Calculations on AgNiO8S2 (P-1) (calculated at 300 K) with r²SCAN+U yield an a-axis phonon thermal conductivity κ_ph of 1.3 W/mK, a b-axis lattice thermal conductivity of 1.3 W/mK and a c-axis phonon thermal conductivity k_ph of 0.89 W/mK.